Computed values

1. clean Mo(110) vs. amorphous SiO₂ with 4.1 OH/nm², initial uptake of Mo(CO)6 after the inhibitor butylamine (100 Pa; a full layer wherever it stays), precursor at 10 Pa: transition-state theory on rev-vdW-DF2//r2SCAN+rVV10 (no better than guessing on published processes) (remark: this method missed its lab check on sticking probabilities; first steps on ideal surfaces, not a film's selectivity; one patch of a glass that a learned potential made; the slab has a lower form; this approach missed its lab check on selectivity) lg of the substrate-to-substrate uptake rate ratio, Mo(110) divided by SiO₂, T = 150 °C -35.5